Compound, Theory, Remark, Nearest-neighbour Al_ads–Cu_surf distance [Å], Shortest aluminum-aluminum bond from adsorbate to surface [Å], Nearest-neighbour H_ads–Al_surf distance [Å], Intra-adsorbate Al–N bond length [Å], Intra-adsorbate C–N bond length [Å], "r_max(Al–H), adsorbate-internal bonds [Å]"
AlH3(N(CH3)3) adsorbed on Al/Cu-terminated θ-CuAl2(101), rev-vdW-DF2, a bond is so stretched that an adsorbate may be little more than its pieces, 2.48, 2.82, 1.76, 2.09, 1.48, 1.75